Simulation summary

AsLaPt (11-20) surface (No. 187), 10.8 Å film / r2SCAN+rVV10 / work function φ: 3.71 eV
Mo<sub>2</sub>NbSe<sub>6</sub>, neutral Nb<sub>Mo</sub> (site 2 of 2) in a sheet, 27-atom cell / BEEF-vdW (remark: doubtful) / work function φ: 5.68 eV
AsFe<sub>2</sub>Ni (110) surface (No. 82), 12.9 Å film / optB88-vdW / work function φ: 4.46 eV
Nb3Ru, (010) film, about 9 Å thick ({110} on the underlying cubic axes) / DFT-LDA / work function φ: 4.71 eV
Ba4Ag2N, (010) film, about 12 Å thick (on the ordered crystal's own axes), with Sr for the outermost Ba / r2SCAN meta-GGA / work function φ: 2.42 eV
As<sub>2</sub>IrSc<sub>6</sub> (10-10) surface (No. 189), 12.6 Å film / DFT (PBEsol) / work function φ: 3.11 eV
MgLaPd (P-62m), (10-10) surface, 13.2 Å film / r2SCAN+SOC / work function φ: 2.70 eV
ScAuIn (P-62m), (10-10) surface, 17.6 Å film / r2SCAN+SOC / work function φ: 4.44 eV